Simulation summary

Q: What does r2SCAN+U give for the (100) surface plane of BaCu2O2 [I41/amd] (remark: may be polar)?
A: The surface energy is 0.86 J m-2.

Task: estimate the HSE06 hybrid DFT result for O7TiV2 [Pa-3].
Answer: HSE06 maximum zone-center phonon frequency without the non-analytical term correction 1083 1/cm, IR intensity of the strongest mode (HSE06) 10589 km/mol per formula unit, volume-normalised total infrared band strength at the HSE06 level 179.59 km/mol per Å³, HSE06 intensity of the strongest IR band as a share of the total IR intensity 38 % and strongest IR-active phonon frequency from the HSE06 hybrid functional 779 1/cm

Q: What does PBEsol, with the gap widened to HSE06's give for ZrSe3 [P21/m]?
A: The ion-clamped dielectric constant (E_g increased to the HSE06 value) is 9.4 and the total (electronic + ionic) dielectric constant with the gap shifted to that of HSE06 is 13.2.

Task: estimate the r2SCAN meta-GGA result for BaLa2O4 [Fd-3m].
Answer: mean atomic volume 20.6 A^3/atom

Task: estimate the Boltzmann equation in r2SCAN+U result for InMoO4 [Cmmm].
Answer: coherence fraction κ_C/κ_L at 300 K (r2SCAN+U, BTE) 2.35 % and mean relative phonon linewidth at 300 K (r2SCAN+U) 2.3 %

Q: What does DFT (PBEsol) give for Hf2NbTe2 [I4/mmm]?
A: The room-temperature resistivity is 28.9 micro-ohm cm.

Q: What does HSE06 hybrid DFT give for IKO6Sn [P312]?
A: The optical dielectric constant is 2.74, the minimum optical phonon frequency at q = 0 is 101 1/cm and the max. Gamma-point phonon frequency (incl. LO/TO splitting) is 745 1/cm.

Q: What does r2SCAN meta-GGA give for AlGaO6Zn3 [R3m]?
A: The lattice thermal conductivity κ_a at 300 K from r2SCAN BTE calculations is 15.91 W/(m·K), the lattice thermal conductivity along the b axis at 300 K (BTE, r2SCAN) is 15.91 W/(m·K), the κ_L,c(300 K) from DFT (r2SCAN) + phonon BTE is 10.15 W/(m·K), the r2SCAN BTE mean free path Λ_50 at 50% thermal conductivity accumulation at 300 K is 37.5 nm, the Tr(κ_L)/3 of the isotopically pure material at 300 K (BTE, r2SCAN functional) is 14.46 W/(m·K) and the Γ_4ph/Γ_total of heat-carrying phonons at 300 K (r2SCAN, BTE) is 6.7 %.

Task: estimate the r2SCAN+DMFT at 600 K with a fixed double counting result for Fe4Si [I4/m].
Answer: resistivity change with the assumed scattering rate scaled by 0.1 10 % and κ_e (DMFT, 600 K) 15.7 W/(m·K)

Q: What does Boltzmann equation in r2SCAN, with Cd's mass set to 65.4 give for stannite CdCu2GeS4 (temperature: 300, mass of: Cd, mass: 65.4)?
A: The off-diagonal share of the phonon thermal conductivity at 300 K from r2SCAN Boltzmann transport with one atomic species assigned a different mass is 2.51 %, the r2SCAN BTE 4ph share of heat-carrying phonon scattering at T = 300 K with mass substitution on one element is 19.4 %, the κ-weighted median phonon MFP at 300 K with mass substitution on one element (Boltzmann transport, r2SCAN meta-GGA) is 114.8 nm, the κ_L along a at 300 K (BTE, r2SCAN, one element's mass modified) is 6.09 W/(m·K), the b-direction κ_ph at 300 K from the Peierls–Boltzmann equation at the r²SCAN level, with one element assigned a different atomic mass is 6.09 W/(m·K) and the r²SCAN Boltzmann transport lattice thermal conductivity κ_lat along c at 300 K with an artificial mass for one element is 5.07 W/(m·K).

Task: estimate the Boltzmann equation in PET-MAD, on a structure that the potential relaxed and DFT didn't result for N2SeSr4 [Pnma] (temperature: 300, grain: 20).
Answer: direction-averaged κ_L for 20 nm grains at 300 K from the phonon BTE with an MLIP 1.31 W/(m·K)

Q: What does Boltzmann equation in r2SCAN give for Cu2HgS3SeSi [Cm]?
A: The Wigner coherence term as a fraction of the total lattice thermal conductivity at 300 K (r2SCAN, Boltzmann transport) is 8.70 %, the ratio of largest to smallest principal lattice thermal conductivity at 300 K from the phonon Boltzmann equation at the r²SCAN level is 1.84, the minimum principal component of κ_ph(300 K) from the BTE at the r²SCAN level is 0.85 W/(m·K), the r2SCAN BTE mode-averaged phonon linewidth normalized by frequency at 300 K is 4.21 % and the mean phonon thermal conductivity at 300 K calculated with the r2SCAN functional is 1.29 W/(m·K).